r2SCAN predicts that a (111) slab of nickel iron oxide (Ni2FeO4) (No. 227) (terminated by a half-occupied layer of Ni, with Fe beneath) has a work function φ of 4.28 eV.